Simulation summary

Calculations on the zinc hafnium fluoride ZnHfF6 in P-31c with DD-RSH-CAM yield a calculated E_g of 12.95 eV.

With HISS, we obtain for Mg3LuTi2N3O3 in C2/m a calculated E_g of 0.00 eV.

With GGA-PBEsol, we obtain for the gold nickel vanadium sulfide AuNi2VS4 in P-42m a calculated E_g of 0.00 eV.

Calculations on the beryllium mercury lead selenide BeHgPbSe4 in C2 with MS2 yield a calculated E_g of 0.36 eV.

Calculations on TeAs2 in P-3m1 (at 0.5 GPa) with LDA yield a calculated E_g of 0.00 eV.

Calculations on Cu2ZnSnS3Se in Cc with r²SCAN yield a calculated E_g of 0.00 eV.

With mBEEF, we obtain for Ba2SrScTi2O9 in P-3m1 a calculated E_g of 0.00 eV.

With HSE06, we obtain for HfZr2Pt4Bi4 in I-42m (+1.12% shear strain between [100] and [001]) a calculated E_g of 0.63 eV.

With r2SCAN+D3(BJ)-ATM, we obtain for Zr2TiS2Se4 in P3m1 (ε_biax = +1% in the (0001) plane) a calculated E_g of 0.29 eV.

With GGA-PBEsol, we obtain for Nb3Cr2Mo4 intermetallic in P-3m1 (constrained to the Nb3W2Mo4 lattice) a calculated E_g of 0.00 eV.

Calculations on FeTl2 in I41/amd with HSE06 yield a calculated E_g of 0.00 eV.

Calculations on Co3Au3Sn2 intermetallic in Pm (ε_[010] = -1%, uniaxial) with HSE06 yield a calculated E_g of 0.00 eV.

With HSE06, we obtain for the calcium yttrium scandium oxide Ca2Y3ScO8 in Cm a calculated E_g of 4.64 eV.

With mBEEF, we obtain for WTa2S4Se2 in P-6m2 a calculated E_g of 0.00 eV.

Calculations on Eu2MgZnAl6 intermetallic in C222 (ε_biax = +1.5% in the (100) plane) with HISS yield a calculated E_g of 0.00 eV.

With HSE06, we obtain for ReWTe4 in P-3m1 a calculated E_g of 0.00 eV.

With LDA, we obtain for Hf3Ti2Se9Te in P3m1 a calculated E_g of 0.00 eV.

Calculations on Ga8Te3Se5 in P3m1 (ε_biax = +1.5% in the (0001) plane) with r2SCAN+D3(BJ) yield a calculated E_g of 0.55 eV.

With optB88-vdW, we obtain for Ta2ReS4Se2 in P3m1 a calculated E_g of 0.00 eV.

Calculations on Zr2WTi2C5 in R-3m (R-3m order with 0% unlike pairs) with r²SCAN yield a calculated E_g of 0.00 eV.

Calculations on Pb3Si2O7 in R-3c with HSE06 yield a calculated E_g of 3.51 eV.

With HSE12s+SOC, we obtain for Ta2MoSe4Te2 in P3m1 (ε_biax = +1.5% in the (0001) plane) a calculated E_g of 0.00 eV.

With TM, we obtain for Hf2ZrSnTe6S2 in P2/m a calculated E_g of 0.00 eV.

With r²SCAN, we obtain for Ta3Mn8Cd intermetallic in P3m1 (remark: doubtful) a calculated E_g of 0.00 eV.

With HSE06, we obtain for the platinum silicide PtSi4 in Ccce (pressurized to 2.5 GPa) a calculated E_g of 0.00 eV.

With SOGGA11-X, we obtain for the indium hafnium selenide In2HfSe3 in P2_1/m a calculated E_g of 1.90 eV.

With LDA, we obtain for MnPt4Fe5 intermetallic in P4/m a calculated E_g of 0.00 eV.

Calculations on the iron lead fluoride Fe7Pb7F34 in C2/m with r²SCAN (remark: not the ground state; doubtful: the gap is so narrow that the bands may be crossed or inverted) yield a calculated E_g of 0.11 eV.

Calculations on V7Cu intermetallic in Im-3m with r2SCAN+SOC yield a calculated E_g of 0.00 eV.

With MGGAC, we obtain for CaSnC2O6 in R-3 (+3% biaxial strain in the (0001) plane) a calculated E_g of 4.12 eV.

Calculations on the cesium scandium sulfide CsScS2 in P6_3/mmc (pressurized to 1.5 GPa) with vdW-DF3-opt2 yield a calculated E_g of 1.53 eV.

Calculations on GaAlSbAs in Pmm2 with HSE06 yield a calculated E_g of 0.83 eV.